Simulation summary

Compound & Symmetry & System & Theory & Electronic density of states near the Fermi level (within about 0.2 eV) [states/eV per atom] \\
\hline
Sn4SbAs2 & I-42m & (101) surface, 10.5 Å film & HSE06 & 0.455 \\
Zr$_4$C$_3$P (11$\bar{2}$0) & R$\bar{3}$m & 8.4 Å film & PBEsol & 0.298 \\
V3Si2 & P4/mbm & (100) surface, 6.3 Å film & LDA & 1.166 \\
Pd$_5$AuIn$_6$ (001) & P2/m & 20.9 Å film & HSEsol & 0.281 \\
La2RhSn4 & Amm2 & (110) surface, 8.1 Å film & r2SCAN+rVV10 & 0.641 \\
Ru$_5$Rh (100) & C2/m & 9.4 Å film & PBEsol & 1.224 \\
MgTiNi (100) & P4/nmm & 6.0 Å film & r²SCAN & 0.654 \\
La2InGa & Fm-3m & (110) surface, 13.5 Å film & r2SCAN+D3(BJ)-ATM & 0.683 \\